First-principles data

r2SCAN with the coupling to phonons gives MgTi3N4 in Pm-3m a r2SCAN Sommerfeld coefficient of 6.94 mJ/(mol K²).